[HSE06 on r²SCAN geometries] amorphous InGaZnO4, O atom (bonded to 1 In and 2 Ga; 3.49 Å from the defect) at an O vacancy holding one H (charge -1; as H on metal; the missing O was bonded to 1 In and 2 Zn; nearest metals Zn at 1.9 Å, In at 2.2 Å, Zn at 2.4 Å, Ga at 3.0 Å and Zn at 3.5 Å) (remark: such values missed their lab check; a learned potential made the glass; metals trap two of the electrons, and in HSE06 such forms are almost never as stable as charge +1): C_Q (e²qQ/h) of ¹⁷O = 3.80 MHz